First-principles data

Q: What does r2SCAN give for HfCoNiSi2 (I-4m2) (-2.4% biaxial strain in the (001) plane) (remark: doubtful)?
A: The energy relative to the unstrained structure is 14.63 meV per atom.

Q: What does PBE0@PBE give for BiSeCl (Pnma) (at 6 GPa)?
A: The calculated electronic band gap is 2.29 eV.